Within DFT (r2SCAN), an extra Cl atom in amorphous Ru37Ta37N26 (in one cell, at the highest saddle of the easiest endless path, with nearby atoms Ru 2.25, Ru 2.26, Ru 2.33, Ru 2.37, Ru 2.44, Ta 2.47 Å away) (remark: a learned potential made the glass; no mode is imaginary here, as the unstable one also moves the host) is found to have a Cl vib. freq. (lowest of 3, fixed host) of 221 cm^-1, a second-highest of the three vibrational frequencies of Cl in the frozen host of 282 cm^-1 and a ν_max of the three Cl modes (host fixed) of 385 cm^-1.